First-principles data

Compound; Space group; Case; Theory; Remark; Result
InGaSe2; R3m, #160; under 4 GPa pressure; r²SCAN+D3(BJ); -; "lattice constant a 3.791 Å; lattice constant c 23.43 Å; density 5.849 g/cm³; mean distance to the nearest neighbour 2.513 Å; shortest distance from Se to its first shell of neighbours 2.453 Å; longest distance from Se to its first shell of neighbours 2.582 Å"
Ba3HfZrSnO9; Amm2, #38; -; PBEsol; -; calculated smallest direct gap 3.763 eV
LaFeAl2O6; Fm-3m; -; PBEsol; not the ground state; largest spin moment on one atom 3.774 μB
Hf3VO8; P-4m2; at 6 GPa; LAK; -; net moment 0.08 μB per atom